Task: estimate the DFT (r2SCAN) result for vacancy-mediated migration of Ag in hexagonal Ti₂AlN in P6₃/mmc (substitutional on the Al site, paired with V_Al).
Answer: transition-state silver magnetic moment 0 μB, relaxation volume at the saddle point 5.1 Å^3, minimum Ag-Ti distance at the transition state 2.84 Å and minimum Ag-Al distance at the transition state 2.90 Å